DFT results

Calculations on ordered Hf0.5Zr0.5N(11-20) (space group P-6m2, No. 187) (slab thickness = 7.9 Å) with optB88-vdW yield an average DOS within approximately ±0.2 eV of the Fermi level of 0.485 states/eV per atom.
Calculations on In2AlP2As(11-20) (space group P3m1, No. 156) (slab thickness = 4.2 Å) with HSE06@PBE yield an ionization energy of 5.93 eV.
With DFT-PBEsol, we obtain for Cr2TiS4(0 0 1) (space group C2/m, No. 12) (slab thickness = 15.8 Å) a surface energy σ of 0.40 J m⁻².
Calculations on Ga3P2As(11-20) (space group P3m1, No. 156) (slab thickness = 5.8 Å) with DFT-PBEsol yield an electron affinity of 5.01 eV.
With PET-OMat-S (machine-learned potential), we obtain for Si replacing Ga in InGaSe3 (space group R32, No. 155) (1 in every 6 substituted) a ΔE_sub of 0.74 eV.
With DFT-PBE, we obtain for TaNbMoSi6 (space group P2, No. 3) an average DOS within approximately ±0.4 eV of the Fermi level of 0.318 states/eV per atom.
With DFT-PBE, we obtain for the (001) surface of CoFe (space group Imma) (16.1 Å film) an average nearest-neighbour interatomic distance of 2.435 angstrom, a vertical distance between the film's topmost and bottommost nuclei of 14.17 angstrom and a shortest interatomic contact of 2.377 angstrom.
Calculations on a thin (111)-oriented layer of AuGa2 (approximately 14 Å thick, with Sn on the outermost Ga sites) with DFT-PBE (remark: doubtful) yield a WF of 4.10 eV.
With DFT-PBE, we obtain for HfSnO4(0 1 0) (space group Cmmm, No. 65) (slab thickness = 6.9 Å) a surface energy σ of 0.92 J m⁻².
With DFT-PBE, we obtain for NbWSi4 (space group C2/m, No. 12) a calculated energy band gap of 0.00 eV.
With DFT-HSE06, we obtain for a (11-20) film of KCaCO3F (about 8 Å thick, with S for the outermost O) an electron affinity of 1.85 eV.
With PET-OMat-S (machine-learned potential), we obtain for P replacing S in alpha-manganese monosulfide (1 in every 16 substituted) (remark: not the ground state) a ΔE_sub of 0.48 eV.
With PET-OMat-S (machine-learned potential), we obtain for SrPdPtAs2 (space group P4/nmm, No. 129) (remark: without LO-TO splitting) a highest Γ-point phonon frequency of 201 cm-1.
With PET-MAD-S 1.6 (machine-learned potential), we obtain for a neutral Sc-on-La antisite in LaScSb (space group I4/mmm) (30-atom cell, from the pure elements) a formation energy E_f of 0.83 eV.
Calculations on ordered Hf0.5Zr0.5O2(0 1 0) (space group P21/m, No. 11) (slab thickness = 5.4 Å) with DFT-PBE yield a calculated energy band gap of 3.74 eV.
Calculations on a neutral Rb vacancy in rock-salt RbH (space group Fm-3m) (32-atom cell) with DFT-r2SCAN yield an average outward breathing displacement of the defect's nearest neighbours of 0.209 angstrom and a maximum displacement of a host atom from its unrelaxed position of 0.209 angstrom.
Calculations on a sheet of MoTeSe (space group C2/m) (2 layers) with r2SCAN+D3(BJ) yield an average nearest-neighbour interatomic distance of 2.590 angstrom, a z_max − z_min of the atomic positions of 10.61 angstrom and a mean interlayer distance of 6.863 angstrom.
Calculations on a neutral Si-on-Ge antisite (next to 4 Ge) in Ge2Si (space group Cm) (30-atom cell, Ge-rich) with SevenNet-l3i5 (machine-learned potential) yield a formation energy E_f of 0.08 eV.
With DFT-PBEsol, we obtain for a (110) film of Hf2Au (about 9 Å thick, with Zn for the outermost Au) an average DOS within approximately ±0.2 eV of the Fermi level of 1.341 states/eV per atom.
Calculations on Mn replacing Fe (13-fold site) in Fe3C (triiron carbide) (space group Pnma, No. 62) (1 in every 24 substituted) with DFT-PBEsol yield a ΔE_sub of -0.06 eV.
Calculations on the (100) surface of HfTiGeSi3 (space group C2) (6.4 Å film) with DFT (LDA) yield a calculated energy band gap of 0.00 eV.
Calculations on ordered Ta0.5Nb0.5As0.5P0.5(1 0 0) (space group Imm2, No. 44) (slab thickness = 8.4 Å) with DFT-PBEsol yield a WF of 4.79 eV.
With DFT-PBEsol, we obtain for neutral N at an interstitial site in ordered Ta0.5Nb0.5C (space group R-3m, No. 166) (28-site supercell, all Δμ = 0 relative to the elemental phases) a formation energy E_f of 3.58 eV.
Calculations on face-centered cubic metallic rhodium(1 1 1) (slab thickness = 4.4 Å) with MACE-MPA-0 (machine-learned potential) yield a surface energy σ of 1.89 J m⁻².